With r2SCAN+U, we obtain for In11TiMo12O48 [P1, No. 1] a bulk modulus of 205 GPa.
Calculations on layered Li2MnO3 [C2/m] with r2SCAN meta-GGA yield a bulk modulus of 127 GPa.
With r2SCAN meta-GGA, we obtain for RhNbO4 [I4_1md, No. 109] a bulk modulus of 240 GPa.
Calculations on LaHg5 [P-62m, No. 189] with r2SCAN meta-GGA yield a bulk modulus of 51 GPa.
Calculations on ZrTa2N [P4/nmm, No. 129] with DFT (PBEsol) yield a bulk modulus of 222 GPa.
With r2SCAN meta-GGA, we obtain for TaFe2B2 [P4/mbm, No. 127] a bulk modulus of 227 GPa.
Calculations on Gd8CoAl7O24 [P-1, No. 2] with r2SCAN meta-GGA yield a bulk modulus of 203 GPa.
Calculations on La2Y2O [P4/mmm, No. 123] with r2SCAN meta-GGA yield a bulk modulus of 54 GPa.